DFT results

CdMg2Se3 (space group Cc) by Boltzmann equation in r2SCAN+rVV10 → ratio of the lattice thermal conductivity in r2SCAN with dispersion forces at 300 K in the best direction to that in the worst 1.16, lattice thermal conductivity in r2SCAN with dispersion forces at 300 K in the worst direction 4.95 W/(m K), mean width of the phonons, as a share of their frequency, in r2SCAN with dispersion forces at 300 K 1.0 %, mean lattice thermal conductivity at 300 K by the Boltzmann equation in r2SCAN 5.30 W/(m K)